DFT results

(11-20) rhombohedral Cu2GaNiSc4 surface in R-3m, no. 166, 11.4 Å thick
functional: r2SCAN meta-GGA
mean distance to the nearest neighbour: 2.676 Å
distance between the film's outermost nuclei: 9.367 Å
shortest distance between two atoms: 2.519 Å

(111) cubic B6Tb surface in Pm-3m, no. 221, 7.1 Å thick
functional: DFT (PBEsol)
mean distance to the nearest neighbour: 1.790 Å
distance between the film's outermost nuclei: 5.450 Å
shortest distance between two atoms: 1.610 Å

(010) monoclinic Bi2Rh2Sr surface in P2_1/m, no. 11, 9.5 Å thick
functional: r2SCAN meta-GGA
mean distance to the nearest neighbour: 2.750 Å
distance between the film's outermost nuclei: 7.664 Å
shortest distance between two atoms: 2.604 Å

(010) monoclinic PSbSnZn surface in Cc, no. 9, 4.2 Å thick
functional: HSE06 hybrid DFT
mean distance to the nearest neighbour: 2.455 Å
distance between the film's outermost nuclei: 2.844 Å
shortest distance between two atoms: 2.328 Å

(010) triclinic Pd13Si2 surface in P-1, no. 2, 12.0 Å thick
functional: r2SCAN meta-GGA
mean distance to the nearest neighbour: 2.441 Å
distance between the film's outermost nuclei: 10.67 Å
shortest distance between two atoms: 2.262 Å

(100) monoclinic Mo6Nb2W3 surface in C2/m, no. 12, 14.2 Å thick
functional: r2SCAN meta-GGA
mean distance to the nearest neighbour: 2.642 Å
distance between the film's outermost nuclei: 12.66 Å
shortest distance between two atoms: 2.495 Å

(010) monoclinic AsBaPt2Sb surface in P2_1/m, no. 11, 6.9 Å thick
functional: r2SCAN meta-GGA
mean distance to the nearest neighbour: 2.712 Å
distance between the film's outermost nuclei: 4.971 Å
shortest distance between two atoms: 2.437 Å

triclinic BrINbSe2 in P-1, no. 2, freestanding sheet, 4-layer
functional: r2SCAN+D3(BJ)
mean distance to the nearest neighbour: 2.585 Å
height between the outermost atoms: 24.76 Å
mean spacing of the layers: 6.798 Å

(100) tetragonal AlCu2InS4 surface in I-42m, no. 121, 13.5 Å thick
functional: r2SCAN meta-GGA
mean distance to the nearest neighbour: 2.293 Å
distance between the film's outermost nuclei: 13.15 Å
shortest distance between two atoms: 2.189 Å

(010) monoclinic Ni3PtSi4 surface in P2_1/m, no. 11, 5.1 Å thick
functional: r2SCAN meta-GGA
mean distance to the nearest neighbour: 2.253 Å
distance between the film's outermost nuclei: 3.372 Å
shortest distance between two atoms: 2.208 Å

(10-10) hexagonal Al3Hf3NiPt2 surface in P-62m, no. 189, 12.2 Å thick
functional: r2SCAN meta-GGA
mean distance to the nearest neighbour: 2.594 Å
distance between the film's outermost nuclei: 10.67 Å
shortest distance between two atoms: 2.440 Å

(100) tetragonal AgAlHg2S4 surface in I-42m, no. 121, 5.8 Å thick
functional: HSE06 hybrid DFT
mean distance to the nearest neighbour: 2.304 Å
distance between the film's outermost nuclei: 6.087 Å
shortest distance between two atoms: 2.238 Å